DFT results

With HSE06, we obtain for a single In vacancy near where Al₂O₃ meets the As-terminated (001) face of In₀.₅Ga₀.₅As (8.4 Å into the In₀.₅Ga₀.₅As from interface 2, lower As-terminated (001) In₀.₅Ga₀.₅As surface against Al₂O₃, 4 As nearest neighbours) (remark: one site in one model; shallow levels aren't counted; the defect moves or rebonds away from this site) a stable charge with the Fermi level at the VBM of In0.5Ga0.5As of 3 e and a stable charge with the Fermi level at the CBM of In0.5Ga0.5As of -2 e.